Calculated properties

Task: estimate the HSE06+D3 result for a two-dimensional structure of SbSeCl (space group R-3m) (5 layers).
Answer: calculated energy band gap 1.47 eV

Task: estimate the DFT-r2SCAN result for the (11-20) surface of Zr2NiAsP (space group P63/mmc) (7.6 Å film).
Answer: mean density of states in a window of roughly ±0.2 eV centred on E_F 0.634 states/eV per atom

Task: estimate the DFT-HSE06 result for neutral P_As (next to 1 Al and 3 Ga) in Ga2AlP2As (space group P3m1) (36-atom cell, from the pure elements) (remark: doubtful: it includes the strain energy of another functional's geometry).
Answer: defect formation enthalpy ΔH_f -0.15 eV

Q: What does MS-B86bl give for cubic perovskite strontium ferrate(IV) (space group Pm-3m)?
A: The mean density of states in a window of roughly ±0.4 eV centred on E_F is 0.217 states/eV per atom, the near-E_F spin polarization is -22.89 % and the largest atomic spin magnetic moment is 3.043 Bohr magnetons.
In the lab, it shows an ordered moment of 2.7 μB (cubic perovskite, for Fe, spiral order, near-stoichiometric oxygen).

Q: What does DFT-PBEsol give for Mg_Zn (next to 4 Ru and 8 Zn) in RuAg2Zn5 (space group C2/m) (1 in 20) (remark: doubtful: the average over energy may be far from the value at the Fermi level itself, and can even change the other way)?
A: The mean density of states in a window of roughly ±0.4 eV centred on E_F is 0.376 states/eV per atom.

Q: What does DFT-PBEsol give for Au2Ag3Pd5Sn2 (space group Cm)?
A: The mean density of states in a window of roughly ±0.4 eV centred on E_F is 0.370 states/eV per atom.

Q: What does r2SCAN+D3(BJ) give for I_S (site 2 of 3) in Re2S3Te (space group P-1) (1 in 18)?
A: The cell parameter a is 6.507 Å, the b is 6.642 Å, the cell length c is 6.880 Å, the mean distance between the dopant and its 3 nearest neighbours is 2.763 Å and the lattice volume change on a per-atom basis is 2.204 %.

Task: estimate the TM result for the (010) surface of Zr2Ti3Si4 (space group P21/c) (10.2 Å film).
Answer: mean density of states in a window of roughly ±0.2 eV centred on E_F 0.777 states/eV per atom

Task: estimate the r2SCAN+rVV10 result for a neutral V-on-Te antisite (site 1 of 4) in WMo2VTe8 (space group P-6m2) (36-atom cell).
Answer: net spin magnetisation per cell 3.901 Bohr magnetons and largest atomic spin magnetic moment 1.459 Bohr magnetons

Q: What does DFT-PBEsol give for the (100) face of MgHg4STe4 (space group I-4m2) (4.5 Å film)?
A: The surface energy σ is 0.17 J m-2.

Q: What does r2SCAN+rVV10 give for TaWMo2Se8 (space group P-6m2)?
A: The mean density of states in a window of roughly ±0.4 eV centred on E_F is 0.201 states/eV per atom.

Q: What does DFT-r2SCAN give for Cl_O in Sc2AsO (space group R-3m) (14.3% Cl)?
A: The mean density of states in a window of roughly ±0.4 eV centred on E_F is 0.360 states/eV per atom.